Calculated properties

| compound | symmetry | case | expt. | functional | result |
|---|---|---|---|---|---|
| rhombohedral Al4C3 | R-3m | +3% biaxial strain parallel to (0001), zero out-of-plane strain | unstrained Al4C3 (R-3m): band gap 3.0 eV (approximate value) | LDA | calculated band gap 1.4 eV |
| In2SSe2 | P-6m2 | - | - | PBE | density 5.041 g/cm³; mean distance to the nearest neighbour 2.692 Å; lattice constant a 4.254 Å; lattice constant c 8.820 Å; mean distance from the In site to its first shell of neighbours 2.773 Å |
| Li5AgCl6 | P-3m1 | -1.5% uniaxial strain along [1-100] | - | HSE06@PBE | calculated band gap 5.0 eV |
| MgCd3O4 | P3m1 | - | - | PBE+D3(BJ) | volume 15 Å³ per atom |